Ir(hfac)(CO)2 adsorbed on Ir(211) precovered with 2.2 B per nm², 1.82 nm² cell, hfac: hexafluoroacetylacetonate by rev-vdW-DF2 -> minimum bond length from adsorbed-species iridium to surface boron 2.02 Å, shortest Ir(adsorbate)–Ir(surface) bond length 2.71 Å, minimum bond length from adsorbed-species carbon to surface iridium 1.94 Å, Ir–C bond length in the adsorbate 2.13 Å, largest C-O bond length inside the adsorbate 1.28 Å, Ir–O bond length in the adsorbate 2.05 Å